tetragonal Bi2PrO4Br (P4/mmm, No. 123) was studied in DFT-r2SCAN, where its frequency of the highest phonon mode equals 548 cm^-1, its highest longitudinal-optic mode frequency at the Brillouin zone centre equals 521 cm^-1, its average phonon frequency ⟨ω⟩ equals 242 cm^-1, its first-moment Debye temperature equals 465 K, its largest frequency gap in the phonon band structure equals 0 cm^-1 and its vibrational zero-point energy equals 45.1 meV atom⁻¹. C5H4MgN2O5 (P21) was studied in r2SCAN+rVV10 and r2SCAN, where its effective e_33 along the optimum direction equals 0.12 C/m2, its magnitude of d_h equals 0.3 pC/N, its max. thickness-mode k² equals 0.6 %, its peak electromechanical coupling k² of the shear thickness mode equals 1.2 %, its maximum clamped-film piezoelectric constant e_31,f equals 0.13 C/m2 and its largest piezoelectric energy harvesting (PEH) figure of merit equals 0.43 GPa. Within r2SCAN+rVV10, hexagonal Mo3WSe2S6 (P-6m2, No. 187) (at 300 K) is found to have a phononic part of the thermal conductivity of 68 W/mK, an isotopically pure lattice thermal conductivity of 84 W/mK, a lattice thermal conductivity at a grain size of 100 nm of 24 W/mK, a phonon thermal diffusivity D_ph of 36 mm²/s, an isochoric heat capacity per unit volume of 1.91 MJ/(m³ K) and a mode-heat-capacity-weighted average anharmonic linewidth as a percentage of frequency of 0.21. rhombohedral ScBi2YO6 (R3, No. 146) was studied in DFT-r2SCAN (remark: signs depend on the cell's orientation), where its ionic contribution to the Pockels coefficient r33 equals -11.7 pm/V, its ionic contribution to the Pockels coefficient r13 equals -9.95 pm/V, its ionic contribution to the Pockels coefficient r51 equals -9.13 pm/V, its ionic contribution to the Pockels coefficient r22 equals -4.52 pm/V, its ionic contribution to the Pockels coefficient r41 equals -1.10 pm/V and its ionic contribution to the Pockels coefficient r11 equals -0.82 pm/V.